[RPBE//r²SCAN+rVV10] GaN(0001) with 3 F per 4 outermost Ga atoms, ligand transfer F* + Si(CH3)4 → CH3* + SiF(CH3)3, which hands CH3 to a top Ga atom (originally bonded to 3 N and 3 F), surface unit cell of 1.40 nm² (remark: not checked against measurements; other bonds change too; the polar slab has an unscreened field): reaction energy (from the most strongly bound state found to the separated products) = 0.34 eV
[r²SCAN+rVV10] (101) face of α-cristobalite (SiO2) bearing 4.9 single silanols (≡Si–OH) per square nanometre, reaction O-H* + O-Mg(C5H5)* → (O)2Mg* + CpH (later ligand exchange; following O-H* + MgCp2 → O-Mg(C5H5)* + CpH; the grafted Mg is bonded to one O and one OH of the surface), 1.63 nm² surface cell (remark: not checked against measurements; may be largely strain): reaction energy (to the separated products) = 0.83 eV, reaction energy (to the adsorbed products, before desorption) = -0.11 eV, desorption energy of the gaseous product = 0.94 eV
[rev-vdW-DF2//r²SCAN+rVV10] β-Si3N4(0001) surface with 6.0 Cl atoms and 6.0 NH groups per nm², etch step (*N)2(*NH)SiCl + HF(g) + NH3(g) → (*N)2SiClF + *NH2 + NH3(g) (HF breaking the Si-N back bond (to *NH), with NH3 as the proton's relay), 1.50 nm² supercell (remark: not checked against measurements; other bonds change too; the path runs on past a lower adduct): reaction energy (from the separated reactants to the separated products) = 1.25 eV, reaction energy (from the separated reactants to the adsorbed products, before desorption) = 1.05 eV, desorption energy of the gaseous product = 0.20 eV
[r²SCAN+rVV10//rev-vdW-DF2] reaction SiHCl3* → SiHCl2* + Cl* on Si-terminated PtSi(011) (axes b < a < c) precovered with 6.3 Cl per nm², 1.58 nm² surface supercell (remark: not checked against measurements; the layer rearranges into a higher form than its reference, and a lower one may exist): reaction energy (each species adsorbed separately) = 0.86 eV
[HSE06-D3(BJ)//r²SCAN+rVV10] Ge-terminated Si(001)-(2×1), clean apart from the reaction site, with Ge as the top atomic layer, reaction In(CH3)2* → InCH3* + CH3* (decomposition of an adsorbed fragment; the group's CH3 moves to a surface Ge atom that is three or more bonds from its site, and its In atom bonds to a surface Ge atom that is two bonds from its site) at the two atoms of one dimer (Ge-In(CH3)2 and Ge-CH3), surface cell area 2.36 nm² (remark: not checked against measurements): reaction energy (to the product, at the best site found) = -1.13 eV
[rev-vdW-DF2] conversion of adsorbed HI and O into adsorbed OH and I on Si-terminated HfSi(210) (axes b < c < a) (remark: not checked against measurements): reaction energy (each species adsorbed separately) = -0.57 eV
[r²SCAN+rVV10//rev-vdW-DF2] CH3CH2CH3(ads) → CH3CH2CH2(ads) + H(ads) on Al/Cu-terminated η2-CuAl(001) in the b < c < a axis setting (remark: not checked against measurements): reaction energy (each species adsorbed separately) = 0.03 eV
[r²SCAN+rVV10//rev-vdW-DF2] the reaction SiIOC(CH3)(CHC(CH3)(O))* → acac* + SiI* on Co/Si-terminated CoSi2(110), acac: acetylacetonate (remark: not checked against measurements): reaction energy (each species adsorbed separately) = -0.28 eV
[rev-vdW-DF2] CHCCHCH2CHC* dissociation into CCHCH2CHC* and CH* on Pt(111) (remark: not checked against measurements): reaction energy (each species adsorbed separately) = -0.79 eV
[optB88-vdW//rev-vdW-DF2] reaction iPr-dad* → CH3CH(CH3)NCHCHNC(CH3)CH3* + H* on Ni(111), iPr-dad: 1,4-diisopropyl-1,4-diazabutadiene (remark: not checked against measurements): reaction energy (each species adsorbed separately) = -0.14 eV
[RPBE//r²SCAN+rVV10] clean silicon (001) surface with a 2×1 reconstruction, reaction In (adatom) + Si (top layer) → In (top layer) + Si (adatom) (an adatom's exchange into the top layer), surface cell area 2.36 nm² (remark: not checked against measurements; its electronic state is in doubt): reaction energy = 1.13 eV
[RPBE//rev-vdW-DF2] surface reaction CH3CH2I* → C2H5* + I* on the (0001) face of ruthenium at an initial methylcyclopentadienyl (MeCp) coverage of 1.9 nm⁻², 1.59 nm² surface supercell (remark: not checked against measurements): reaction energy (each species adsorbed separately) = -1.26 eV
[rev-vdW-DF2] SiI3OCH(CH3)2(a) → CH3CH(CH3)O(a) + SiI3(a), Ti5Si3(0001), Si/Ti termination (remark: not checked against measurements; the program warned about an electronic state; an adsorbate has partly split): reaction energy (each species adsorbed separately) = -2.10 eV
[r²SCAN+rVV10//rev-vdW-DF2] NiSi(010) surface step CH3I(ad) → CH3(ad) + I(ad) (Ni/Si-terminated, cell edges b < a < c) (remark: not checked against measurements): reaction energy (each species adsorbed separately) = -2.09 eV
[r²SCAN+rVV10//rev-vdW-DF2] the reaction ScCp2Cl* → ScCpCl* + (Cp)* on Sc/Si-terminated ScSi(010) (axes c < a < b) (remark: this method puts whole depositions too far uphill): reaction energy (each species adsorbed separately) = -0.04 eV
[RPBE//r²SCAN+rVV10] hydroxylated α-Al2O3(0001), with 15.3 bridging OH per nm², reaction O-H* + (O)2Zr(C5H5)(NMe2)* → (O)3Zr(C5H5)* + HNMe2 (later ligand exchange; following O-H* + ZrCp(NMe2)3 → O-Zr(C5H5)(NMe2)2* + HNMe2 and then O-H* + O-Zr(C5H5)(NMe2)2* → (O)2Zr(C5H5)(NMe2)* + HNMe2; the grafted Zr is bonded to three O of the surface), 1.37 nm² cell (remark: not checked against measurements; the proton has already passed before the step; the starting fragment isn't quite the equation's): reaction energy (to the separated products) = -0.10 eV, reaction energy (to the adsorbed products, before desorption) = 0.13 eV, desorption energy of the gaseous product = -0.23 eV
[HSE06-D3(BJ)//r²SCAN+rVV10 with a ωB97M-V cluster correction] Ge(001)-(2×1):H surface, apart from the reacting sites, reaction F* + H* → HF(g) (recombinative desorption) at the two atoms of one dimer (Ge-F and Sn-H), surface cell area 2.56 nm² (remark: not checked against measurements): reaction energy (to the separated products) = 1.43 eV, reaction energy (to the adsorbed products, before desorption) = 1.16 eV, desorption energy of the gaseous product = 0.27 eV
[rev-vdW-DF2] the reaction COOH* → CO2* + H* on Al/Cu-terminated θ-CuAl2(101) (remark: not checked against measurements): reaction energy (each species adsorbed separately) = -0.31 eV
[rev-vdW-DF2] Ir(CH2CHCH2)(CH2CHCH)* dissociation into Ir(CH2CHCH2)* and CH2CHCH* on Ir(100) (remark: this method puts whole depositions too far uphill): reaction energy (each species adsorbed separately) = -0.19 eV
[optB88-vdW//rev-vdW-DF2] reaction HfCp(NH)Cl* → HfCpCl* + NH* on Hf/N-terminated HfN(100) (remark: this method puts whole depositions too far uphill): reaction energy (each species adsorbed separately) = 1.50 eV
[optB88-vdW//rev-vdW-DF2] SiClI2_ads → SiI2_ads + Cl_ads on silicon-terminated Mo5Si3(110) (remark: not checked against measurements): reaction energy (each species adsorbed separately) = -0.77 eV
[RPBE//rev-vdW-DF2] the reaction CH3CH2OH* → CH3CH2O* + H* on Rh(111) precovered with 1.3 hfac per nm², 1.57 nm² cell, hfac: hexafluoroacetylacetonate (remark: not checked against measurements): reaction energy (each species adsorbed separately) = 0.08 eV
[r²SCAN+rVV10] otherwise clean Ge(001)-2×1, strained by −1.5% in its plane, reaction SiH3* → SiH2* + H* (decomposition of an adsorbed fragment; the group's H moves to a surface Ge atom that is two bonds from its site, and its Si atom bonds to a surface Ge atom that is two bonds from its site) at the two atoms of one dimer (Ge-SiH3 and Ge-H), 2.48 nm² cell (remark: not checked against measurements; a state with two lone dangling bonds may have a lower, spin-polarized form): reaction energy = 0.06 eV
[HSE06-D3(BJ)//r²SCAN+rVV10] 2×2 Al adatom structure of clean AlN(0001), reaction AlCl3(g) → AlCl2* + Cl* (dissociative adsorption; AlCl2 goes to the Al adatom and Cl to the Al rest atom) at an adatom and the nearest rest atom (bare Al and bare Al), surface cell area 1.00 nm² (remark: not checked against measurements; one fragment hasn't reached its own site; other bonds change too): reaction energy (from the separated reactants to the product) = -3.76 eV
[rev-vdW-DF2//r²SCAN+rVV10] H-passivated InN(0001), except at the reaction site, reaction NH2* + H* → NH3(g) (recombinative desorption) at two neighbouring top atoms (In-NH2 and In-H), H on 3 of every 4 surface atoms, 1.30 nm² slab cell (remark: not checked against measurements; a structure isn't fully relaxed; its electronic state is in doubt; the surface rearranged as it relaxed): reaction energy (to the adsorbed products, before desorption) = -0.33 eV, desorption energy of the gaseous product = 1.25 eV
[r²SCAN+rVV10//rev-vdW-DF2] decomposition of surface-bound Al(CH2CHCH2)(C2H5)2 to surface-bound Al(CH2CHCH2)(C2H5) and C2H5 on aluminum-terminated NiAl(100) (remark: this method puts whole depositions too far uphill): reaction energy (each species adsorbed separately) = -0.76 eV
[r²SCAN+rVV10//rev-vdW-DF2] reaction CH3OH* → CH3O* + H* on Si-terminated ZrSi2(021) (axes c < a < b) (remark: not checked against measurements): reaction energy (each species adsorbed separately) = -1.64 eV
[r²SCAN+rVV10//rev-vdW-DF2] the reaction Al(CH3CH(CH2)CH3)(Me-amd)* → Al(CH3CH(CH2)CH3)* + Me-amd* on Al-terminated Ni2Al3(10-11), Me-amd: N,N'-dimethylacetamidinate (remark: this method puts whole depositions too far uphill): reaction energy (each species adsorbed separately) = -0.03 eV
[r²SCAN on r²SCAN+rVV10 geometries] organosilicate glass (SiCOH) with one methyl group to three Si (modelled as Si30C10O55H30), reaction Si-O + HBr → Si-Br + H-O of one molecule with one Si-O bond, lowest found in a search over such bonds (remark: the same calculation in r2SCAN+rVV10 missed its lab check on reaction energies; the glass is a bond-switching model): reaction energy (from the free gas and the empty glass, negative if favourable) = -0.13 eV
[RPBE//rev-vdW-DF2] reaction Ta((CH3)3CN)(HN(CH3)2)(N(CH3)2)(NH2)* → Ta((CH3)3CN)(N(CH3)2)(NH2)* + HN(CH3)2* on N-terminated ε-TaN(10-11) (remark: this method puts whole depositions too far uphill): reaction energy (each species adsorbed separately) = -1.58 eV
[RPBE//r²SCAN+rVV10] LaF3(0001), ligand transfer F* + Al(CH3)2(OCH3) → OCH3* + AlF(CH3)2, which hands OCH3 to a top La atom (originally bonded to 9 F), 1.33 nm² cell (remark: not checked against measurements; other bonds change too): reaction energy (from the separated reactants to the separated products) = 0.14 eV, reaction energy (from the separated reactants to the adsorbed products, before desorption) = -0.66 eV, desorption energy of the gaseous product = 0.79 eV
[optB88-vdW//rev-vdW-DF2] SiBr2CH3* → CH3* + SiBr2* on the Si-terminated (10-11) surface of hexagonal MoSi2 (remark: not checked against measurements): reaction energy (each species adsorbed separately) = -0.40 eV